With r2SCAN+rVV10, we obtain for KVCl3 [#194] a net magnetic moment μ of 0.00 μ_B/atom.